Simulation summary

Compound & Symmetry & Functional & Remark & Result & experiment \\
\hline
KYNi4As4 & P4/mmm & DFT-r2SCAN & - & mean atomic volume 18 Å³ per atom & - \\
tetragonal ZrPt5Al2(112) & P4/mmm & DFT-r2SCAN & - & WF 4.9 eV & - \\
tetragonal CaIF & P4/nmm & DFT-r2SCAN & - & calculated minimum direct band gap 4.85 eV & - \\
ThCr2Si2-type LaIr2Si2 & - & DFT-r2SCAN & - & theoretical density 10.90 g/cm³; atomisation energy per atom 6.63 eV atom⁻¹; D(EF) 0.31 per eV per atom & - \\
CdThTeO6 & P312 & r2SCAN+rVV10 & - & calculated Eg 3.3 eV & - \\
Rh8Sn13Te12 & R-3 & r2SCAN+rVV10 & - & mean atomic volume 25 Å³ per atom & - \\
Cs3Tl2Br9 & P-3m1 & r2SCAN+rVV10 & - & E_f -1.3 eV atom⁻¹ & - \\
triclinic YAgS2 & P1 & DFT-HSE06 & - & calculated minimum direct band gap 2.65 eV & - \\
AlN, doped with 10^16.2 cm⁻³ Mg and 10^19 cm⁻³ In, grown at 1100 °C with anion share 1 & - & r2SCAN & - & 300 K Fermi level 0.275 eV; acceptor ionisation energy 0.309 eV; dopant supersaturation -0.370 eV & - \\
GaAs, doped with 10^18.65 cm⁻³ Zn, grown at 900 °C with anion share 0.5 & - & r2SCAN & - & decimal logarithm of the hole number density per cubic centimetre 18.65; acceptor ionisation energy 0.0222 eV; dopant supersaturation -1.04 eV & - \\
orthorhombic beryllium silicon nitride & Pna2_1 & DD-RSH-CAM & - & bandgap calculated with the DD-RSH-CAM functional 7.49 eV & - \\
hexagonal Pd2Cu5 & P6/mmm & DFT-PBE & - & calculated Eg 0.0 eV & - \\
niobium-doped WS2 with a dopant concentration of 10^20.7 cm⁻³, grown at 1100 °C and anion share 0.9 & - & HSE06 defect energies with mass action & - & decimal logarithm of the hole number density per cubic centimetre 20.70; dopant supersaturation 0.00977 eV & - \\
orthorhombic SmCoSi2(110) & Cmcm & RPBE & on (110), nearest to Si & RPBE activation energy for N2 dissociation from the gas phase 1.21 eV; RPBE activation energy for N2* dissociation 1.61 eV; RPBE transition-state energy for N2 dissociation 1.21 eV; RPBE dissociative adsorption energy of N2 (adjacent fragments) -0.07 eV & - \\
hexagonal MoNi2As3 & P-6m2 & DFT-r2SCAN & - & magnetic moment 0.0 μB per atom & - \\
trigonal Pt2Cd3 & P-3m1 & r2SCAN+rVV10 & - & mean atomic volume 20 Å³ per atom & - \\
20 nm of Si with 4.6×10²⁰ cm⁻³ As on 1×10¹⁸ cm⁻³ In, after 0.024 s at 1200 °C & - & r2SCAN solubility by mass action in a pair-diffusion simulation & - & electrically active impurity concentration at the surface 16.5 10¹⁹ cm⁻³ & - \\
LaBS3 & Pna21 & DFT-r2SCAN & - & magnetic moment 0.0 μB per atom & - \\
LaNCl & C2/m & DFT-HSE06 & - & calculated minimum direct band gap 1.22 eV & - \\
Ga knocked out of GaAs at −1% strain & - & DFT-PBEsol & - & formation energy of the Frenkel defect 4.34 eV & - \\
GaAs, doped with 10^15.5 cm⁻³ Be, grown at 600 °C with anion share 0.5 & - & r2SCAN & in holes, at the solubility limit & log10 doping limit (cm⁻³) 20.37 & - \\
NV⁻ in diamond with back Ge & - & PBE (216 sites) & - & zero-field splitting parameter D 2112 MHz; ¹³C Fermi contact term at C1 156 MHz; b(¹³C) at C1 25.8 MHz & - \\
orthorhombic LiBa2LuSi2 & Pccm & r2SCAN+rVV10 & - & magnetic moment 0.0 μB per atom & - \\
rhombohedral Zr2BCl2 & R-3m & rev-vdW-DF2 & - & theoretical density 4.59 g/cm³; E_hull (compound itself excluded from the hull) -57 meV atom⁻¹; D(EF) 0.24 per eV per atom & - \\
CaThSc2Si2 & P4/nmm & DFT-PBEsol & - & theoretical density 4.95 g/cm³; D(EF) 0.82 per eV per atom & - \\
B1 indium(III) nitride & - & DFT-HSE06 & - & calculated Eg 1.0 eV & InN (phase not stated): band gap = 0.7 eV (typical value) \\
monoclinic TaVO5 & P2_1/c & DFT-HSE06 & - & calculated Eg 3.8 eV & - \\
surface made up of HO–Si–O–Si–H dimer units & - & DFT-PBE & - & strain and crowding energy E_strain+crowding -0.09 eV per dimer & - \\
tetragonal BaNi2Ge2 & I4/mmm & DFT-r2SCAN & - & mean atomic volume 20 Å³ per atom & - \\
tetragonal RbAcMo2O8 & I4/m & DFT-r2SCAN & - & magnetic moment 0.0 μB per atom & - \\
ZrO2: monoclinic ZrO2 with 1 C and 1 Y added, and 1 Zr removed, in charge state −1, structure a8faf2 & - & PBEsol & - & energy change from the start -0.57 eV & - \\
SiO2 of zeolite framework type ATO at a temperature of 390 K and a pressure of 8 bar & - & PBE-D3(BJ) & - & energy relative to quartz 8.5 kJ/mol per T & - \\